Computed values

When the (100) surface of Ti2Ga3 [P4/m] (9.3 Å film) is calculated with DFT-r2SCAN, the DOS near EF (about ±0.2 eV) is 0.590 states/eV per atom.
When a (10-10) film of LaNi2Ga (~11 Å thick, indexed on the ordered crystal's axes) is calculated with DFT-HSE06, the vacuum work function is 3.4 eV.
We ran SOGGA on Ba8LaYO10 [P4] (remark: doubtful: it includes the strain energy of another functional's geometry) and found that its mixing energy relative to Ba4LaO5 and Ba4YO5 in the I4 structure is -0.483 meV/atom.
We ran r2SCAN+D3(BJ)-ATM on BaSrZrTaO6 [F-43m, cubic] and found that its heat of formation is -3.4 eV/atom.
We ran DFT (LDA) on the (010) surface of Zr4Co [Ibam] (12.6 Å film) and found that its vacuum work function is 3.7 eV.
When a neutral Te-site vacancy (VTe) (site 1 of 3) in Ge6SSe2Te3 [P1, triclinic] (pure-element reservoirs, 24-atom supercell) is calculated with DFT (LDA) (remark: doubtful: it includes the strain energy of another functional's geometry), the defect formation enthalpy ΔHf is 2.5 eV.
When Mn substituting for Cu (next to 10 Cu and 2 Ti) in TiCu8 [I4/mmm] (1 in 24) is calculated with DFT-PBEsol, the ΔE_sub is 0.2 eV.
We ran DFT-PBEsol on Au4Ag4GaSn [C2, monoclinic] (remark: doubtful: the k-mesh, or the interpolation on it, may be too coarse) and found that its length of lattice vector a is 9.946 angstrom, its unit-cell edge length c is 7.331 angstrom and its ∠(a, c) of the conventional cell is 112.0 °.
We ran DFT-HSE06 on B substituting for Zn in rhombohedral Ga2Zn3Se6 [R3, #146] (substitution level 1/9) and found that its theoretical largest energy gap near the Fermi level is 1.891 eV and its theoretical HOMO-LUMO energy gap ΔEHL is 0.000 eV.
When the Ag2AsSe3 (100) surface [Imm2, orthorhombic] (9.1-Å-thick slab) is calculated with MS0, the conduction band minimum below the vacuum level is 4.6 eV.
We ran MS2 on Ca2Pt2Pd2P3 [I-4m2, tetragonal] and found that its DOS near EF (about ±0.4 eV) is 0.368 states/eV per atom.
We ran r2SCAN+D3(BJ) on Zn4SSe2Te [R3m, rhombohedral] and found that its volume per atom is 23 A^3/atom.
When the Ta9Nb2 (110) surface [C2/m, monoclinic] (8.9-Å-thick slab) is calculated with DFT (LDA) (remark: doubtful: it includes the strain energy of another functional's geometry), the specific surface energy is 2.8 J m⁻².
When a neutral Al-on-Sc antisite (AlSc) in ScPt6Al [P4/mmm, tetragonal] (32 atoms/cell) is calculated with r2SCAN+SOC, the DOS near EF (about ±0.4 eV) is 0.554 states/eV per atom.
We ran optPBE-vdW on the Hg3STe2 (100) surface [Imm2, orthorhombic] (6.7-Å-thick slab) and found that its specific surface energy is 0.2 J m⁻².
When Ag4Au4Al [Cm] is calculated with EAM (force field), the volume per atom is 17 A^3/atom.